At the LDA (VWN) level, MoLiRb2F6 (space group Fm-3m) (fixed K2LiMoF6 cell) shows a magnetic moment of 0.30 μB/atom.